At the HSE06 hybrid DFT level, MgCd3Se2S2 [Cmm2, #35] (remark: doubtful: it includes the strain energy of another functional's geometry) shows a ΔE_mix vs. P-43m MgCd3S4 and P-43m MgCd3Se4 of 6.336 meV atom⁻¹.